harmonic transition-state theory on RPBE//rev-vdW-DF2 gives the I-transfer step from adsorbed Al(CH3)I to the Mo(321) surface, Al(CH3)I* → Al(CH3)* + I* (remark: no saddle, as the path falls straight to the products; a reactant or product has no intact minimum) a log10 of the reverse reaction rate per site in s⁻¹ at unit coverages and 300 °C of 13.1.